compound, system, theory, remark, result
otherwise hydrogen-covered silicon (110) surface, "reaction Sb(CH3)3(g) → Sb(CH3)2* + CH3* (dissociative adsorption) at two bonded surface atoms (bare Si and bare Si), cell cross-section 1.25 nm² parallel to the surface", RPBE//r2SCAN+rVV10, r2SCAN+rVV10 missed its lab check on barriers; its electronic state is in doubt, "activation energy from the adsorbed state 1.63 eV; transition state energy with respect to the isolated reactants 1.31 eV; Ea,rev 2.77 eV"
α-cristobalite SiO2(101) slab terminated by 4.9 single Si–OH groups per nm² of surface, "etch step (*O)3Si(OCH3) + HF(g) → (*O)3SiF + CH3OH(g) (HF replacing OCH3), computational cell spanning 1.63 nm² in the surface plane", HSE06-D3(BJ)//r2SCAN+rVV10 with a CCSD(T) cluster correction, r2SCAN+rVV10 missed its lab check on barriers, "activation energy from the adsorbed state 1.29 eV; barrier height relative to the separated reactants 0.63 eV; Ea,rev (from adsorbed products) 1.49 eV"